Calculated properties

With GGA-PBEsol, we obtain for Pt4GeTe5 in R-3m (-1.2% biaxial strain in the (11-20) plane) an average volume per atom of 21.3 Å^3/atom. With SevenNet-l3i5 (machine-learned potential), we obtain for orthorhombic BiAg2AsSe4 in Imma, orthorhombic an average volume per atom of 23.7 Å^3/atom. With MACE-MPA-0 (machine-learned potential), we obtain for rhombohedral ZnNdPO in R-3m, rhombohedral an average volume per atom of 18.0 Å^3/atom. With MACE-MPA-0 (machine-learned potential), we obtain for trigonal Pb2Ge3C in P3m1, trigonal an average volume per atom of 24.8 Å^3/atom. With HSE, we obtain for NdAlSi2 in P-3m1 an average volume per atom of 20.5 Å^3/atom. Calculations on Sr2NiCu in P63/mmc with vdW-DF2 yield an average volume per atom of 31.7 Å^3/atom. Calculations on orthorhombic GeSc2S4 in Cmme, orthorhombic with r²SCAN yield an average volume per atom of 20.6 Å^3/atom. Calculations on orthorhombic Ga3PdPt2LaCa2 in Amm2, orthorhombic with PET-OMat-S (machine-learned potential) yield an average volume per atom of 21.1 Å^3/atom. With r²SCAN, we obtain for tetragonal Al2Ni9Si in P4/mmm, tetragonal (at 3 GPa) an average volume per atom of 10.6 Å^3/atom. Calculations on rhombohedral niobium disulfide (NbS2) in R-3m, rhombohedral (+1.5% [1-100] uniaxial strain) with r2SCAN+D3(BJ) yield an average volume per atom of 20.0 Å^3/atom. Calculations on monoclinic SnCuO2 in C2/m, monoclinic with r2SCAN+D3(BJ) yield an average volume per atom of 16.5 Å^3/atom. With r²SCAN, we obtain for delafossite PdCoO2 in R-3m (+2% uniaxial strain along [0001]) an average volume per atom of 10.3 Å^3/atom. With r²SCAN, we obtain for MgPtSi in Pnma an average volume per atom of 16.0 Å^3/atom. With CHGNet 0.3.0 (machine-learned potential), we obtain for cubic Co4ZnMgS8 in F-43m, cubic an average volume per atom of 16.3 Å^3/atom. With GGA-PBEsol, we obtain for orthorhombic GaIn7P2As6 in Pmm2, orthorhombic ((001) plane strained biaxially by +2%) an average volume per atom of 27.3 Å^3/atom. With vdW-DF3-opt1, we obtain for monoclinic MoSeTe in C2/m, monoclinic an average volume per atom of 23.0 Å^3/atom.